amorphous In-Ga-Zn oxide (In:Ga:Zn = 1:3:6), O atom (neighbours Zn at 1.96 Å (which has 4 O), Zn at 1.97 Å (4 O), Ga at 2.01 Å (5 O), In at 2.13 Å (5 O)), defect-free, quenched sample 5, 1 eV broadening, energy scale calibrated to ZnO's measured peak / r²SCAN with a full core hole (remark: such values missed their lab check; a learned potential made the glass) / E_peak (O K-edge XAS, peak 5 of 5) 546.5 eV
amorphous In-Zn oxide (In:Zn = 1:3), O atom (neighbours Zn at 2.01 Å (which has 4 O), Zn at 2.01 Å (5 O), In at 2.09 Å (5 O), Zn at 2.10 Å (4 O)), defect-free, quenched sample 6, 1 eV broadening, energy scale calibrated to ZnO's measured peak / LAK with a full core hole on r²SCAN geometries (remark: such values missed their lab check; a learned potential made the glass) / E_peak (O K-edge XAS, peak 5 of 5) 547.0 eV
non-crystalline Ga-Zn oxide of metal composition Ga:Zn = 5:1, O atom (neighbours Ga at 1.77 Å (which has 4 O), Ga at 1.78 Å (4 O); 2.84 Å from the defect) at an O vacancy (charge +2; the missing O was bonded to 3 Ga; nearest metals Ga at 2.2 Å, Ga at 2.4 Å, Ga at 2.5 Å, Ga at 2.5 Å and Ga at 2.8 Å), 1 eV broadening, energy scale calibrated to ZnO's measured peak / r²SCAN with a full core hole (remark: such values missed their lab check; a learned potential made the glass; includes a lasting rearrangement of the glass) / E_peak (O K-edge XAS, peak 5 of 5) 545.5 eV
amorphous In-Ga oxide (In:Ga = 3:1), O atom (neighbours In at 2.06 Å (which has 5 O), In at 2.09 Å (4 O), In at 2.14 Å (6 O); 3.53 Å from the defect) at an O vacancy (charge +2; the missing O was bonded to 3 In; nearest metals In at 2.5 Å, In at 2.6 Å, In at 2.9 Å, Ga at 3.1 Å and In at 3.2 Å), 1 eV broadening, energy scale calibrated to ZnO's measured peak / LAK with a full core hole on r²SCAN geometries (remark: such values missed their lab check; a learned potential made the glass; includes a lasting rearrangement of the glass) / E_peak (O K-edge XAS, peak 5 of 5) 546.5 eV